Computed values

According to DFT-PBEsol, MnFe₅CoGe (No. 10) (P2/m order with 32% unlike pairs) has a bulk modulus B of 200 GPa.